Computed values

With rev-vdW-DF2, we obtain for layer of I adatoms on the (100) surface of HfN with mixed Hf-N termination (A = 1.03 nm²) (remark: the program warned about an electronic state) a φ (coverage 3.9 nm⁻²) of 4.95 eV, a Δq_Bader per adsorbate (mean, negative for electron gain) at 3.9 nm⁻² of -0.58 e, a φ (coverage 4.9 nm⁻²) of 5.22 eV, a Δq_Bader per adsorbate (mean, negative for electron gain) at 4.9 nm⁻² of -0.52 e, a φ (coverage 5.8 nm⁻²) of 5.09 eV and a Δq_Bader per adsorbate (mean, negative for electron gain) at 5.8 nm⁻² of -0.51 e.

With rev-vdW-DF2, we obtain for an adlayer of BH on Mo(321) (1.11 nm² cell) a φ (coverage 0.9 nm⁻²) of 4.50 eV, a Δq_Bader per adsorbate (mean, negative for electron gain) at 0.9 nm⁻² of -0.75 e, a φ (coverage 2.7 nm⁻²) of 4.62 eV, a Δq_Bader per adsorbate (mean, negative for electron gain) at 2.7 nm⁻² of -0.62 e, a φ (coverage 5.4 nm⁻²) of 4.70 eV and a Δq_Bader per adsorbate (mean, negative for electron gain) at 5.4 nm⁻² of -0.58 e.

With rev-vdW-DF2, we obtain for C adatom layer on the (110) face of tungsten (A = 1.14 nm²) (remark: the surface itself rearranges) a φ (coverage 13.2 nm⁻²) of 5.41 eV and a Δq_Bader per adsorbate (mean, negative for electron gain) at 13.2 nm⁻² of -1.32 e.

With rev-vdW-DF2//r2SCAN+rVV10, we obtain for initially bare Al(110), after adsorbing 26.7 F per nm² (0.90 nm² cell) (remark: a rebuilt layer, which a real surface needn't reach; r2SCAN+rVV10 missed its lab check on level shifts) a surface work function of 3.46 eV and a work function change upon surface modification of -0.80 eV.